Computed values

Task: estimate the PBEsol (partly with r²SCAN force constants) + T-matrix and Boltzmann transport result for Fe on C's site in 3C-SiC (space group F-43m) (charge +2, 2 unpaired electrons, Fe relaxed off the site, like an interstitial beside a vacancy, no free-carrier scattering, 1e20 defects/cm³) (remark: the same calculation in r2SCAN missed its lab check on dopants that give free carriers; leaves out scattering by the defect's spin or reorientation; may not be converged in the phonon mesh; from a small supercell, whose images affect the defect strongly; rough, as it relaxed to another structure than r2SCAN's; that move may be an artifact of one k-point; rough, as its distortion may be an artifact of one k-point; sensitive to a small gap between the defect's levels).
Answer: lattice thermal conductivity at 300 K (with only the defect's mass change) 258 W/(m K)

Q: What does HSE06 (partly with r²SCAN force constants) + T-matrix and Boltzmann transport give for Al-site Hf (HfAl) in α-Al2O3 (space group R-3c) (direction-averaged, defect charge +1, carrier-phonon scattering not included) (remark: the same calculation in r2SCAN missed its lab check on dopants that give free carriers; the defect's scattering is probably a little low; may not be converged in the phonon mesh)?
A: The lattice thermal conductivity at 300 K (1e17 defects/cm³) is 37.3 W/(m K), the lattice thermal conductivity at 300 K (1e18 defects/cm³) is 36.9 W/(m K), the lattice thermal conductivity at 300 K (1e19 defects/cm³) is 34.4 W/(m K), the lattice thermal conductivity at 300 K (1e20 defects/cm³) is 25.4 W/(m K) and the lattice thermal conductivity at 300 K (1e21 defects/cm³) is 10.8 W/(m K).

Task: estimate the r²SCAN + T-matrix and Boltzmann transport result for Ta on Al's site in wurtzite AlN (space group P63mc) (neutral, 2 unpaired electrons, 1e20 defects/cm³) (remark: this method missed its lab check; leaves out scattering by the defect's spin or reorientation).
Answer: lattice thermal conductivity at 300 K (perpendicular to c) 102 W/(m K) and lattice thermal conductivity at 300 K (along c) 108 W/(m K)

Task: estimate the HSE06 (partly with r²SCAN force constants) + T-matrix and Boltzmann transport result for Be at a substitutional site (BeC) in diamond (C) (1E20 defects/cc, defect charge -2, free-carrier scattering off) (remark: the same calculation in r2SCAN missed its lab check on dopants that give free carriers; from a small supercell, whose images affect the defect strongly).
Answer: lattice thermal conductivity at 300 K (free paths limited by boundaries to 20 nm) 72.1 W/(m K), lattice thermal conductivity at 300 K (free paths limited by boundaries to 100 nm) 244 W/(m K) and lattice thermal conductivity at 300 K (free paths limited by boundaries to 1000 nm) 720 W/(m K)

Q: What does r²SCAN + T-matrix and Boltzmann transport give for Al-site Si (SiAl) in zinc-blende AlP (space group F-43m) (1E20 defects/cc, defect charge +1, free-carrier scattering off) (remark: this method missed its lab check on dopants that give free carriers; the defect's scattering is probably a little low)?
A: The lattice thermal conductivity at 300 K (with only the defect's force-constant change) is 88.7 W/(m K).

Q: What does r²SCAN + T-matrix and Boltzmann transport give for Ga-site Li (LiGa) in ZnInGaO4 (space group R3m) (ordered host, 1×10²⁰ defects per cm³ in charge state -2, excluding free-carrier scattering) (remark: this method missed its lab check on dopants that give free carriers; the defect's scattering is probably a little low; the real, disordered material conducts heat much less well)?
A: The lattice thermal conductivity at 300 K (perpendicular to c) is 23.2 W/(m K) and the lattice thermal conductivity at 300 K (along c) is 16.8 W/(m K).